ωB97X-D3(BJ) gives the transition state for conversion of Ga(CH₃)₂(NH₂) and NH₃ into Ga(CH₃)(NH₂)₂ and CH₄ by homogeneous vapor-phase protonolysis (along the singlet reaction coordinate) a Ga-C distance (breaking bond) of 2.27 Å, a Mayer bond index of the breaking Ga···C bond of 0.52, a H-N distance (breaking bond) of 1.32 Å, a Mayer bond index of the breaking H···N bond of 0.40, an incipient Ga–N bond distance of 1.99 Å and a Mayer's bond order for the nascent gallium-nitrogen bond of 0.65.
ωB97X-D3(BJ) gives the gas-phase ligand exchange Ga(CH3)F2 + Al(CH3)3 → Ga(CH3)2F + Al(CH3)2F a length of the newly formed Ga–C bond in the first product of 1.95 Å, a Mayer's bond order for the new gallium-carbon bond in the first-listed product of 1.07, a q_Ga (Hirshfeld, product 1) of 0.59 e, a length of the newly formed Al–F bond in the second product of 1.67 Å, a MBO of the newly formed Al–F bond in product 2 of 1.06 and a Hirshfeld charge of the aluminum atom in the second product of 0.65 e.